DFT results

When a silicon atom occupying a boron lattice site (Si_{B}) (site 4 of 5) in In2B5N7 (Cm, No. 8) (1/15 substitution) is calculated with MACE-MPA-0 (machine-learned potential), the substitution energy is -0.10 eV.
When Zn substituting for Ti in Ti2Ag (I4/mmm) (1 in 18) is calculated with LDA (remark: doubtful: it includes the strain energy of another functional's geometry), the substitution energy is 0.05 eV.